Calculated properties

trigonal TaMo4VC3 (P3m1, no. 156)
functional: PET-OMat-S (machine-learned potential)
bulk modulus: 243 GPa